Computed values

optB88-vdW//rev-vdW-DF2 gives the reaction HMe-amd* → Me-amd* + H* on Ni/Si-terminated NiSi(010) (axes b < a < c) (HMe-amd: N,N'-dimethylacetamidine, Me-amd: N,N'-dimethylacetamidinate) (remark: not checked against measurements) an energy of reaction with all species adsorbed separately of -0.51 eV.

rev-vdW-DF2//r2SCAN+rVV10 predicts that the reaction AlCl3(g) + NH2* → NH(AlCl2)* + HCl(g) (exchange with a surface group; the two bonds swap partners) at a surface In atom on InN(0001) with co-adsorbed H on surrounding sites (H on 3 of every 4 surface atoms, including a neighbouring In, 1.30 nm² slab cell) (remark: not checked against measurements; other bonds change too; the surface rearranged as it relaxed) has a ΔE_rxn from the separated reactants to the separated products of -0.13 eV, an energy change from separated reactants to products still adsorbed on the surface of -0.33 eV and an energy cost of desorbing the gaseous product from the surface of 0.20 eV.

RPBE//rev-vdW-DF2 predicts that the decomposition of surface-bound ZnCl2 to surface-bound ZnCl and chlorine adatom on W(110) (remark: this method puts whole depositions too far uphill) has an energy of reaction with all species adsorbed separately of -0.68 eV.

optB88-vdW//rev-vdW-DF2 predicts that the decomposition of surface-bound SiHF to surface-bound SiF and hydrogen adatom on Ir(100) (remark: not checked against measurements) has an energy of reaction with all species adsorbed separately of -1.49 eV.

r2SCAN+rVV10 predicts that the reaction Ta-N + CH3OH → Ta-OCH3 + H-N of one molecule with one Ta-N bond in amorphous phase of Ta3N5 (one typical site with d(Ta–N) = 2.04 Å, CN(attacked Ta) = 6 N, CN(leaving N) = 4 Ta, ∠Ta–N–Ta = 99°, 112° and 127° to this bond) (remark: this method missed its lab check on reaction energies; a learned potential made the glass; other bonds change too; the search is unsure in glasses with a metal; the molecule splits at another bond first; the attacked bond doesn't fully break) has a product-state energy with the free molecule plus empty glass as the zero of energy (negative = more stable) of 1.00 eV.

RPBE//rev-vdW-DF2 gives the reaction N2O* → N2* + O* on Ru(0001) precovered with 3.1 Me-amd per nm² (1.59 nm² cell, Me-amd: N,N'-dimethylacetamidinate) (remark: not checked against measurements) an energy of reaction with all species adsorbed separately of -3.07 eV.

rev-vdW-DF2//r2SCAN+rVV10 gives the ligand transfer F* + HCOOH → HCOO* + HF, which hands HCOO to a top In atom (originally bonded to 6 F) on InF3 surface with (01-12) orientation (periodic surface cell, 1.17 nm² in area) (remark: not checked against measurements; the product has a lower form) a ΔE_rxn (separated reactants → separated products) of 0.05 eV and a desorption energy of the gaseous reaction product of 0.34 eV.

RPBE//rev-vdW-DF2 gives the reaction Hhfac* → hfac* + H* on Al/Cu-terminated η2-CuAl(001) (axes b < c < a) (Hhfac: hexafluoroacetylacetone (enol), hfac: hexafluoroacetylacetonate) (remark: not checked against measurements) an energy of reaction with all species adsorbed separately of -0.30 eV.